amorphous InGaZnO4 of low density (5.53 g/cm³), In atom (with a share of the trapped electrons; neighbours O at 2.14, 2.21, 2.24 and 2.36 Å; nearest metal Ga at 2.80 Å; 1.82 Å from the defect) at an O vacancy (charge 0; the missing O was bonded to 1 In, 1 Ga and 1 Zn; nearest metals Ga at 1.6 Å, In at 1.8 Å, Zn at 1.9 Å, Zn at 3.1 Å and Zn at 3.1 Å); HSE06 ΔSCF on r²SCAN geometries (remark: not checked against measurements; a learned potential made the glass; includes a lasting rearrangement of the glass); EB(In 3d) − ⟨EB(In 3d, defect-free film)⟩ -0.46 eV